- amorphous In2O3 (a-In2O3), metal with a share of the trapped electrons at interstitial H (charge -1; with two electrons trapped on metals): LAK on r2SCAN geometries (remark: such values missed their lab check, which had only other elements; a learned potential made the glass; most sites may ionize in a larger cell; some sites aren't minima in HSE06; most sites include a lasting rearrangement of the glass; most sites are probably less stable than at charge +1) size of the quadrupole coupling C_Q of ¹¹⁵In (mean over the 12 sites where it's bonded to 5 O) 188 MHz
- amorphous InGaZnO4 of low density (5.53 g/cm³), metal with a share of the trapped electrons at an O vacancy (charge 0): HSE06 on r2SCAN geometries (remark: such values missed their lab check, which had only other elements; a learned potential made the glass; some sites may ionize in a larger cell; some sites include a lasting rearrangement of the glass) size of the quadrupole coupling C_Q of ¹¹⁵In (mean over the 3 sites where it's bonded to 5 O) 242 MHz
- a-InZnO (In:Zn = 1:3), metal with a share of the trapped electrons at an O vacancy holding one H (charge -1; with two electrons trapped on metals): HSE06 on r2SCAN geometries (remark: such values missed their lab check, which had only other elements; a learned potential made the glass; most sites may ionize in a larger cell; some sites aren't minima in HSE06; some sites include a lasting rearrangement of the glass; most sites are probably less stable than at charge +1) size of the quadrupole coupling C_Q of ¹¹⁵In (mean over 21 sites where that is In) 262 MHz, size of the quadrupole coupling C_Q of ¹¹⁵In (lowest of 21 sites where that is In) 83 MHz, size of the quadrupole coupling C_Q of ¹¹⁵In (highest of 21 sites where that is In) 455 MHz, scatter (1σ) of the size of the quadrupole coupling C_Q of ¹¹⁵In (over 21 sites where that is In) 86 MHz, size of the quadrupole coupling C_Q of ¹¹⁵In (mean over the 3 sites where it's bonded to 3 O) 423 MHz, size of the quadrupole coupling C_Q of ¹¹⁵In (mean over the 11 sites where it's bonded to 4 O) 232 MHz